Calculated properties

C dangling bond (backed by three Si) with added OH near the interface of Al2O3 on 4H-SiC(0001), distance from interface 2 1.1 Å, within 4H-SiC, (0001̄) C-face in contact with Al₂O₃ by DFT (r2SCAN) (remark: one site in one model; the site was built around H, so may be tight; a lower structure may be missing; the passivant also bonds to other atoms; its depth differs with its charge; not checked against measurements) → binding energy (positive if bound) relative to a free OH radical, charge 0 before and after 2.62 eV, binding energy (positive if bound) relative to a free OH radical (Fermi level at the VBM of 4H-SiC) 2.62 eV, binding energy (positive if bound) relative to a free OH radical (Fermi level at mid-gap of 4H-SiC) 2.25 eV, binding energy (positive if bound) relative to a free OH radical (Fermi level at the CBM of 4H-SiC) 0.95 eV
a regular Si-Si bond with added OH near the interface of Si4O5N2 on Si(001), 1.0 Å into the Si from interface 1 by HISS (remark: one site in one model; a lower structure may be missing; the defect moves or rebonds away from this site; not checked against measurements) → OH binding energy vs. the free radical, positive when bound, EF at the Si CBM 3.73 eV
an N vacancy with added OH near the interface of Si3N4 on the polar faces of GaN, 1.2 Å into the amorphous Si3N4 from interface 1, the Ga face, (0001), of GaN against Si3N4 by hybrid DFT (HSE06) (remark: one site in one model; the passivant doesn't stay bonded at the defect; not checked against measurements) → binding energy (positive if bound) relative to a free OH radical, charge +2 before and after 7.55 eV, binding energy (positive if bound) relative to a free OH radical, charge +1 before and after 5.39 eV, binding energy (positive if bound) relative to a free OH radical, charge 0 before and after 6.14 eV, binding energy relative to the gas-phase OH radical (positive when bound), Fermi energy at the VBM of GaN 6.40 eV, Eb relative to an isolated OH radical (positive if bound), EF at midgap of GaN 6.51 eV, binding energy (positive if bound) relative to a free OH radical, Fermi level at the CBM of GaN 5.82 eV
an O vacancy with added OH near the interface of nitrided SiO2 on the polar faces of 4H-SiC, 0.9 Å into the amorphous SiO2 from interface 1, the Si face, (0001), of 4H-SiC against nitrided SiO2 by DFT (r2SCAN) (remark: one site in one model; a lower structure may be missing; not checked against measurements) → binding energy (positive if bound) relative to a free OH radical, charge +1 before and after 6.39 eV, binding energy (positive if bound) relative to a free OH radical, charge 0 before and after 3.38 eV, binding energy (positive if bound) relative to a free OH radical (Fermi level at the VBM of 4H-SiC) 6.12 eV, binding energy (positive if bound) relative to a free OH radical (Fermi level at mid-gap of 4H-SiC) 4.82 eV, binding energy (positive if bound) relative to a free OH radical (Fermi level at the CBM of 4H-SiC) 3.52 eV
an N vacancy with added OH near the interface of Si3N4 on Si(001), 0.1 Å into the Si from interface 1 by HISS (remark: one site in one model; the passivant doesn't stay bonded at the defect; not checked against measurements) → binding energy (positive if bound) relative to a free OH radical, charge +1 before and after 6.06 eV, binding energy (positive if bound) relative to a free OH radical, charge 0 before and after 7.01 eV, binding energy (positive if bound) relative to a free OH radical, charge -1 before and after 5.34 eV, binding energy (positive if bound) relative to a free OH radical, Fermi level at the VBM of Si 6.50 eV, OH binding energy vs. the free radical, positive when bound, EF at Si mid-gap 7.01 eV, OH binding energy vs. the free radical, positive when bound, EF at the Si CBM 6.78 eV
an As dangling bond (backed by two Ga) with added OH near the interface of Al2O3 on As-terminated GaAs(001), 0.7 Å into the GaAs from interface 1, the upper As-terminated (001) face of GaAs against Al2O3 by DFT (r2SCAN) (remark: one site in one model; the site was built around H, so may be tight; a lower structure may be missing; the passivant doesn't stay bonded at the defect; the defect moves or rebonds away from this site; not checked against measurements) → binding energy (positive if bound) relative to a free OH radical, charge 0 before and after 4.43 eV, binding energy relative to the gas-phase OH radical (positive when bound), Fermi energy at the VBM of GaAs 3.69 eV, Eb relative to an isolated OH radical (positive if bound), EF at midgap of GaAs 4.12 eV, binding energy (positive if bound) relative to a free OH radical, Fermi level at the CBM of GaAs 4.04 eV
O dangling bond (backed by one Si) with added OH near the interface of SiO2 on Si(001) (model 2), distance from interface 2 into the amorphous SiO₂: 3.8 Å by hybrid DFT (HSE06) (remark: one site in one model; its depth differs with its charge; the site was built around H, so may be tight; a lower structure may be missing; not checked against measurements) → binding energy (positive if bound) relative to a free OH radical, Fermi level at the VBM of Si 1.63 eV, OH binding energy vs. the free radical, positive when bound, EF at Si mid-gap 1.06 eV, OH binding energy vs. the free radical, positive when bound, EF at the Si CBM 0.50 eV